hydroxylated monoclinic HfO2(-111), with 2.3 terminal OH, 2.3 bridging OH and 2.3 H2O per nm², surface Hf atom (bonded to 6 O, and to O of the adsorbate; 1.9 Å below the adsorbate-free surface's top heavy atom) beside the adsorbed product of the step O-H* + Ti(OiPr)4 → O-Ti(OiPr)3* + iPrOH, coverage 0.76 per nm² | PBEsol ΔSCF on r2SCAN+rVV10 geometries (remark: its lab check passed, but had no case like this; the product may have lower forms; less sure for a transition metal in a compound) | ΔEB(Hf 4f7/2) relative to the substrate line 0.06 eV